Calculated properties

r2SCAN+rVV10 run on 4H-SiC(0001) slab with every top-layer silicon atom terminated by one hydrogen atom, reaction Si-H* + BuSH → Si-SBu* + H2 (BuSH = butanethiol), cell footprint 0.98 nm² (remark: on the hexagonally stacked one of this polytype's two terraces) finished: S-Si distance of the bond formed in the reaction, in the product geometry = 2.15 Å
r2SCAN+rVV10 run on α-cristobalite SiO2(101) with a surface Si-H density of 4.9 nm⁻², reaction Si-H* + BuSH → Si-SBu* + H2 (BuSH = butanethiol), cell footprint 1.63 nm² finished: S-Si distance of the bond formed in the reaction, in the product geometry = 2.11 Å
r2SCAN+rVV10 run on H-covered Si0.5Ge0.5(100)-(2×1) in which both atoms of every dimer carry one H each, reaction Si-H* + BuSH → Si-SBu* + H2 (BuSH = butanethiol), cell footprint 1.22 nm² (remark: one random arrangement of the alloy) finished: S-Si distance of the bond formed in the reaction, in the product geometry = 2.13 Å